compound; space group; method; result
TaOs3SiB; No. 189; r²SCAN; E_form -0.46 eV atom⁻¹
LiGdSi; No. 189; GGA-PBE; "calculated density 5.17 g/cc; energy above the convex hull of competing phases -49 meV/atom; atomization energy per atom 3.87 eV atom⁻¹; density of states at the Fermi level 0.07 per eV per atom"